Simulation summary

Compound & Case & Method & Remark & Result \\
\hline
melt-quenched amorphous InGaZnO$_4$ (quench rate 270 K/ps) & In atom (bonded to 4 O at 2.02 to 2.10 Å), no defects, quench #6 & r²SCAN with semicore states & such values missed their lab check, which had only other elements; a learned potential made the glass & ¹¹⁵In quadrupolar coupling constant C_Q 231 MHz \\
amorphous InGaZnO_x (In/Ga/Zn molar ratio 2/1/1) & In atom (bonded to 4 O; to 5 O without the defect; 2.68 Å from the defect) at an O vacancy holding one H (charge +1; as H on metal; the missing O was bonded to 4 In; nearest metals In at 2.0 Å, In at 2.3 Å, In at 2.5 Å, In at 2.7 Å and In at 3.6 Å) & r2SCAN & such values missed their lab check, which had only other elements; a learned potential made the glass & ¹¹⁵In quadrupolar coupling constant C_Q -267 MHz; electric field gradient asymmetry parameter 0.25 \\